## zinc monoxide (ZnO), pair made of a copper-on-zinc substitution and a nitrogen-on-oxygen substitution, charge -1, spin 1/2, about C3v symmetry, nucleus: Zn with 4 O at 1.95 to 1.98 Å, 3.25 Å from the atom with the most spin, mean of 3 alike
PBEsol on HSE06 geometries results
⁶⁷Zn quadrupolar coupling constant CQ: -2.16 MHz
spin density integrated over the atom's Voronoi cell: 0.005 electrons

## fluorinated β-Ga2O3(010) with 2.9 terminal F and 8.7 μ-F per nm², etch step *GaF3 + *O + HF(g) + H2O(g) → *GaF3-F + *O-H + H2O(g) (HF splitting its H-F bond over GaF3 and O, with H2O as the proton's relay), 1.37 nm² surface cell
r2SCAN+rVV10 results
remark: not checked against measurements; a barrierless path may exist; a higher saddle may lie on the way; the saddle covers only a later part of the step; the surface is metastable, as it has a lower form
activation energy from the adsorbed state: 0.93 eV
ΔETS vs. isolated reactants: -1.89 eV
overall activation energy (maximum energy rise from any state to any later state, desorption included): 1.86 eV